When the reaction phenol → OPh* + H* (by O-H scission, opening one of the surface's Si-O bonds) on methylated amorphous SiO2 with 2.8 Si-CH3/nm² and 1.4 OH/nm² (model of SiOCH) (1.45 nm² periodic slab model) is calculated with rev-vdW-DF2//r2SCAN+rVV10 (remark: r2SCAN+rVV10 missed its lab check on barriers; one patch of a glass that a learned potential made; the slab may have a lower form), the ETS − EIS, with the adsorbed state as initial state (IS) is 1.22 eV and the apparent barrier (transition state vs. separated reactants) is 0.42 eV.
When the etch step H2O2(g) → H2O (near the surface, with no covalent bond to it) + O (on its neighbour Si and the site's own Si), with the surface's Si-Si (the named bond) parted (the first reaction of H2O2 near the Si-Si back bond of (*Si)SiF3; once the site has reacted with 2 HF) on Si(100)-(2×1) surface with every surface dimer terminated by one H per atom (in-plane supercell area: 1.18 nm2) is calculated with RPBE//r2SCAN+rVV10 (remark: r2SCAN+rVV10 missed its lab check on barriers; another bond may react more easily), the forward activation barrier starting from the adsorbed reactant is 0.66 eV, the energy of the transition state relative to the isolated reactants is 0.79 eV, the reverse activation energy is 5.64 eV and the Ea,overall (largest rise from any state to a later one) is 0.79 eV.